First-principles data

According to rev-vdW-DF2, CH$_{3}$Br* dissociation to CH$_{3}$* and Br* on the Mo/N termination of β-Mo$_{2}$N(001) (remark: a structure isn't fully relaxed) has a C-Br distance in the transition state (breaking bond) of 2.56 Å, a magnitude of the transition state's imaginary frequency (rigid slab) of 177 cm-1, a net Bader charge on the adsorbate in the transition state of -0.48 e and a zero-point correction to the forward barrier of -0.10 eV.